Simulation summary

r2SCAN run on Cu2HgSSe2 (310) (space group Cmc21, orthorhombic) finished: work function = 5.73 eV